Computed values

Compound  Symmetry  Method  Mass-specific isochoric heat capacity at 298 K [J/g·K]
iron(III) bromide (FeBr3)  R-3  r²SCAN+U+rVV10  0.325
thallium carbonate (Tl2CO3)  C2/m  r²SCAN+rVV10  0.233
MgGeAs2  I-42d  r²SCAN  0.372
Ag3AuSe2  I4132  r²SCAN  0.216
MnFeSiO4  Pnma  r²SCAN+U  0.622
Cu3NbTe2Se2  Cmm2  r²SCAN+rVV10  0.272
ZnNiF4  P-1  r²SCAN+U  0.638
RbIn3S5  P2/m  r²SCAN+rVV10  0.353
LaBiO3  R-3  r²SCAN  0.273
phoenicochroite (basic lead chromate)  -  r²SCAN  0.289
RbEr2Cu3S5  Cmcm  r²SCAN  0.333
CaAgP  Pnma  r²SCAN  0.393
CuSeO4  P21/m  r²SCAN  0.533
BeGeP2  I-42d  r²SCAN  0.546
Y3NbO7  C2221  r²SCAN  0.459
YAlSe3  Pm  r²SCAN+rVV10  0.328
VSbO5  C2/c  r²SCAN  0.492
BaMnBiF  P4/nmm  r²SCAN+rVV10  0.228
BaCoP2O7  P-1  r²SCAN+U  0.497
Fe4O3F5  Cmcm  r²SCAN+U  0.665
NaBaCe2(CO3)4F  P63/mmc  r²SCAN+U  0.496
AuPClF3  Pnma  r²SCAN+rVV10  0.371
CuCrP2S6  P21/c  r²SCAN+rVV10  0.568
Ba7Cr(BO3)6  P-1  r²SCAN+U  0.406
VO  Pmmn  r²SCAN+U  0.584
Ba2Fe(BO3)2  P-1  r²SCAN+U  0.429
Na2C3O2  C2/c  r²SCAN  1.07
TlSrVO4  P212121  r²SCAN  0.344
RbVO3  Pbcm  r²SCAN  0.520
Mg2HfZrN4  P2/m  r²SCAN  0.405
NiSbAsO6  P-31c  r²SCAN+U  0.448
EuSbO4  P21/c  r²SCAN  0.339